Task: estimate the rev-vdW-DF2 result for the band of the antisymmetric Si-C stretch of CH3 bonded to Mo and Si (one mode per cell) at the reacting site before the step Cl* + SiMe3* → SiMe3Cl (earlier: SiMe3Cl dissociates at its bond to Cl) on bare (110)-oriented Mo (1.1 nm² surface cell) (remark: not checked against measurements).
Answer: infrared intensity per cell for polarization perpendicular to the surface 0.0 km/mol

Task: estimate the rev-vdW-DF2 result for the band of the symmetric Si-H stretch of SiH3 bonded to Si (one mode per cell) at the reacting site after the step Si2H6(g) → Si2H5* + H* (at two neighbouring top atoms (bare Si and bare Si)) on otherwise hydrogen-terminated Si(111) surface (1.2 nm² surface cell) (remark: not checked against measurements; the product may have lower forms).
Answer: infrared intensity per cell for polarization perpendicular to the surface 38 km/mol